First-principles data

Calculations on Ba2Bi2O2Te3 in C2/m, monoclinic with SevenNet-0 (machine-learned potential) yield a bulk modulus of 26 GPa. With LDA, we obtain for Ba2Al in C2/m a density of states within about 0.2 eV of the Fermi level of 1.447 states/eV per atom. With TM, we obtain for CaZnSbH (11-20) in R-3m, rhombohedral (thickness t = 10.8 Å) an ionization potential of 4.25 eV. Calculations on the (101) surface of Mn5Fe2Ni3 in P4/mmm (11.2 Å film) with HSE06 yield a largest spin moment on one atom of 4.125 μB. Calculations on the (111) surface of Ti6CSb2 in Fm-3m (19.1 Å film) with r²SCAN yield a work function of 4.02 eV. With HSE06, we obtain for Hg substituting for Ga (11-fold site) in Co2Ga3 in P-3m1 (16.7% Hg) a density of states within about 0.4 eV of the Fermi level of 0.498 states/eV per atom. Calculations on Rb2CrCl4 in I4/mmm, tetragonal with PBEsol+U yield a net magnetic moment of 0.57 μB per atom. With MEAM (force field), we obtain for Mn2Fe in C2/m, monoclinic a shear modulus (Hill average) of 37.65 GPa, a Young's modulus (Hill average) of 104.0 GPa, a Poisson's ratio (Hill average) of 0.381, a longitudinal speed of sound in a polycrystal of 5.103 km/s, a transverse speed of sound in a polycrystal of 2.236 km/s and an elastic Debye temperature of 326.7 K. With PBEsol, we obtain for ordered Mg0.8Zn0.2In in P-1, triclinic a formation energy of -0.07 eV per atom. With MS-B86bl, we obtain for a neutral Al vacancy in LiAlO2 in I41/amd (40-atom cell) a net spin moment of the cell of 3.001 μB and a largest spin moment on one atom of 0.589 μB. Calculations on a free-standing 2D crystal of β-As2Te3 (2-layer) with HSE06+D3 yield an ionization potential of 4.95 eV. Calculations on O-site Se (site 5 of 6) in Bi2Ti4O11 in P-1, triclinic (1 out of 22) with HSE06 (remark: doubtful: the cells may differ in a second way, such as a distortion that only some of them made, so their differences needn't come from the stated change) yield a substitution energy of 4.87 eV. With PBEsol, we obtain for Cs2NbBr2I4 (110) in C2/m, monoclinic (thickness t = 13.6 Å) a work function of 3.77 eV. With HSE12, we obtain for H2MnOCl2 (100) in Pnma, orthorhombic (thickness t = 4.4 Å) a largest spin moment on one atom of 4.611 μB. With PBEsol, we obtain for a neutral Rh vacancy in PdRh2S4 in I41/amd (28-atom cell, from the pure elements) a formation energy of 2.80 eV. Calculations on CoPdGe2Si2 in R3m, rhombohedral with PBEsol yield a volume of 15.0 Å³ per atom. With PBEsol, we obtain for a neutral Zn-site vacancy (next to 4 Au, 4 Ca and 3 Zn) in Ca3Au4Zn7 in P-1, triclinic (28-atom cell, chemical potentials of the pure elements) a formation energy of 0.77 eV. With MACE-MPA-0 (machine-learned potential), we obtain for Mn3Fe2Co2 in R3m, rhombohedral an elastic constant C44 of 75.92 GPa, a Poisson's ratio (Hill average) of 0.245, a longitudinal speed of sound in a polycrystal of 5.392 km/s, a transverse speed of sound in a polycrystal of 3.135 km/s and an elastic Debye temperature of 469.1 K. Calculations on Sc2PdCu2 (100) in P4/mbm, tetragonal (thickness t = 13.7 Å) with r²SCAN yield a work function of 3.10 eV. Calculations on Ru5Pt4 (001) in I4/mmm, tetragonal (thickness t = 7.6 Å) with SevenNet-l3i5 (machine-learned potential) yield a surface energy of 2.21 J/m². With PBEsol, we obtain for a (100) film of CaAuZn3 (about 8 Å thick, with Cu for the outermost Au) a mean distance to the nearest neighbour of 2.592 Å, a height between the outermost atoms of 5.985 Å and a distance from a replaced site to the nearest atom of the rest of the film of 2.417 Å. Calculations on Zr2TiIn in P4/mmm, tetragonal with r²SCAN-L yield a density of states within about 0.4 eV of the Fermi level of 1.135 states/eV per atom. Calculations on Sc6Al2O in Fm-3m, cubic with SCAN+rVV10 yield a density of states within about 0.4 eV of the Fermi level of 0.963 states/eV per atom. With r²SCAN, we obtain for a free-standing 2D crystal of MgV2Cl6 in C2/m, monoclinic (2-layer) (remark: not the ground state) an ionization potential of 5.32 eV. Calculations on RbCaF3 in P4/mbm, tetragonal with PBEsol yield an elastic constant C33 of 114.3 GPa, an elastic constant C44 of 22.00 GPa, a Poisson's ratio (Hill average) of 0.274, a longitudinal speed of sound in a polycrystal of 4.963 km/s, a transverse speed of sound in a polycrystal of 2.771 km/s and an elastic Debye temperature of 355.0 K. Experiment gives RbCaF3 (cubic perovskite, Pm-3m) a longitudinal speed of sound of 5.028 km/s (298 K, isotropic Hill average of measured single-crystal elastic constants, ultrasonic pulse), a transverse speed of sound of 2.821 km/s (298 K, isotropic Hill average of measured single-crystal elastic constants, ultrasonic pulse) and a Debye temperature of 358.7 K (298 K, from elastic constants, from Hill-average sound velocities, ultrasonic pulse). Experiment gives RbCaF3 (perovskite, Pm-3m) a Poisson's ratio of 0.27 (298 K, Hill average of measured single-crystal constants, ultrasonic pulse). Calculations on neutral antisite Si on the In sublattice in Zr4InSiC2 in P-6m2, hexagonal (32-atom host supercell) with r²SCAN yield a density of states within about 0.4 eV of the Fermi level of 0.338 states/eV per atom. Calculations on Fe4Co3Pd in I4/mmm, tetragonal with r²SCAN (remark: doubtful: it relaxed to a cell whose proportions differ from the given one's by over 8%) yield an elastic constant C13 of 173.2 GPa, an elastic constant C33 of 226.7 GPa, an elastic constant C44 of 125.4 GPa, a largest spin moment on one atom of 3.169 μB, a Poisson's ratio (Hill average) of 0.328 and a longitudinal speed of sound in a polycrystal of 5.716 km/s. With PBEsol, we obtain for TaPd6Cu5 in Cmmm, orthorhombic a lowest optical phonon at the zone centre (negative if imaginary) of 96.38 cm⁻¹. Calculations on Mo2PtC in P-3m1, trigonal with PBEsol yield an elastic constant C13 of 218.8 GPa, an elastic constant C33 of 552.3 GPa, an elastic constant C44 of 141.8 GPa, a Poisson's ratio (Hill average) of 0.307, a longitudinal speed of sound in a polycrystal of 5.992 km/s and a transverse speed of sound in a polycrystal of 3.164 km/s. With r²SCAN+SOC, we obtain for C-site N in Ti2CSb in R-3m, rhombohedral (1 out of 7) a substitution energy of -1.46 eV. With HSE06, we obtain for P-site N (site 1 of 7) in Ga7AlP7As in Cm, monoclinic (1 out of 14) a theoretical widest gap near the Fermi level of 1.176 eV and a theoretical gap between filled and empty levels of 1.176 eV. With r²SCAN, we obtain for Na2CdSTe (11-20) in P3m1, trigonal (thickness t = 9.1 Å) an ionization potential of 4.86 eV.